Computed values

MgZr$_{2}$O$_{5}$ (space group Cmcm, orthorhombic) | PET-MAD-S 1.6 (machine-learned potential) | K$_{0}$ 151 GPa
Sb4O4SeS (space group Pm) | MACE-MPA-0+D3(BJ) (machine-learned potential) | K$_{0}$ 25 GPa